Calculated properties

We ran rVV10 on Nb4TiTaSi4 [P4/m] (+1% (001) biaxial strain, out-of-plane dimension fixed) and found that its electronic density of states near the Fermi level (within about 0.2 eV) is 0.571 states/eV per atom.

When GaCuPdIr [F-43m] (pressure: 2.5 GPa) is calculated with HSE12s, the electronic density of states near the Fermi level (within about 0.2 eV) is 0.257 states/eV per atom and the mean Fermi speed is 7.656 10⁵ m/s.

We ran rVV10 on VClBr3 [Pmn2_1] (pressure: 4 GPa) and found that its electronic density of states near the Fermi level (within about 0.2 eV) is 0.829 states/eV per atom, its spin polarization around the Fermi energy is 100 % and its largest atomic spin magnetic moment is 0.932 μ_B.

We ran DFT (LDA) on InAgAu4 [C2/m] (+1.6% [001] uniaxial strain) and found that its electronic density of states near the Fermi level (within about 0.2 eV) is 0.330 states/eV per atom, its strain energy is 0.425 meV/atom and its uniaxial stress (tension positive) is 0.119 GPa.

We ran DFT (LDA) on Ni7Mn [Fm-3m] and found that its electronic density of states near the Fermi level (within about 0.2 eV) is 1.439 states/eV per atom, its spin polarization around the Fermi energy is -46.65 % and its largest atomic spin magnetic moment is 3.038 μ_B.

When SnTaZrS6 [P3m1] (pressure: 2 GPa) is calculated with HSE06+D3(BJ), the electronic density of states near the Fermi level (within about 0.2 eV) is 0.221 states/eV per atom.

We ran HISS on Al2IrRu3Ta2 [P4mm] and found that its electronic density of states near the Fermi level (within about 0.2 eV) is 0.314 states/eV per atom.

When Nb3Ta2Zr [P4/mmm] is calculated with revTPSS, the electronic density of states near the Fermi level (within about 0.2 eV) is 1.525 states/eV per atom.

When CoGe2Al6 [P-62m] is calculated with DFT-PBEsol, the electronic density of states near the Fermi level (within about 0.2 eV) is 0.223 states/eV per atom, the Hill-averaged shear modulus GH is 62.03 GPa, the E_VRH is 153.0 GPa, the elastic modulus C11 is 198.4 GPa, the elastic modulus C12 is 68.18 GPa and the elastic modulus C13 is 38.32 GPa.

When SnZrYC [P-3m1] (in the unit cell of ScZrSnC) is calculated with HSEsol, the electronic density of states near the Fermi level (within about 0.2 eV) is 0.279 states/eV per atom.

We ran optPBE-vdW on AuCuDy2 [Fm-3m] (applied [110]–[001] shear of +4.5%) and found that its electronic density of states near the Fermi level (within about 0.2 eV) is 4.500 states/eV per atom, its mean Fermi speed is 0.876 10⁵ m/s, its spin polarization around the Fermi energy is -86.25 %, its largest atomic spin magnetic moment is 4.524 μ_B, its strain energy is 4.891 meV/atom and its stress in shear is 1.487 GPa.

When GaZrSe [P4/nmm] is calculated with DFT-r2SCAN, the electronic density of states near the Fermi level (within about 0.2 eV) is 0.475 states/eV per atom, the ħω_p (directional average) is 4.513 eV, the intraband plasma frequency ωp (E ∥ ab) is 5.407 eV, the ħω_p,c is 1.624 eV, the direction-averaged ρλ is 15.92 10⁻¹⁶ Ω m² and the product of resistivity and electron mean free path in the ab plane is 11.84 10⁻¹⁶ Ω m².